Crystal	Space group	Functional	Remark	Formation energy [eV/atom]
CuAg	P-6m2	LDA	-	0.1
BaPd₂Zn	R3̄m, no. 166	PBEsol	-	-0.5
Rb₂HgBi	Cmcm, no. 63	PBEsol	-	-0.3
Na₂KPS₄	I4̄2m, no. 121	LDA	-	-1.0
BaNi₂Si₂N	I4/mmm, no. 139	r2SCAN	-	-0.7
Y₃LuO₆	P3m1, no. 156	HSE06	-	-3.7
MoNi₂Al	P4/mmm, no. 123	PBEsol	-	-0.3
HfTiRuPtSb₂	Cc, no. 9	PBEsol	-	-0.8
PbCd₅Te₆	R3, no. 146	SOGGA	-	-0.3
Li6OSI2	Fm-3m	r2SCAN	-	-1.6
Zr₄Zn₃In	P4/mmm, no. 123	HSE06	-	-0.3
Al2Ga4As3Sb3	P3m1	r2SCAN+SOC	doubtful: it includes the strain energy of another functional's geometry	-0.4
Nb3Mo2WRu3Ni3	P-1	optB86b-vdW	doubtful: it includes the strain energy of another functional's geometry	-0.1
LaNiP	I4₁md, no. 109	OFR2	-	-1.3
CuC₂NH₂I	P1̄, no. 2	r2SCAN+D3(BJ)	-	-0.1
ordered PtSSe₀.₅Te₀.₅	P3m1, no. 156	TM	doubtful: it includes the strain energy of another functional's geometry	-0.3